| formula | symmetry | case | method | result |
|---|---|---|---|---|
| Ge₄IrPt(110) surface | I4₁/amd | 6.3 Å film | DFT-HSE06 | calculated electronic band gap 0.0 eV |
| Bi6TeO12 | R-3 | - | MS-PBEl | calculated max. energy gap near EF 2.806 eV; calculated occupied-unoccupied gap 2.806 eV |